First-principles data

[r2SCAN] cubic TiCo7 in Fm-3m: net magnetization = 1.32 μB/atom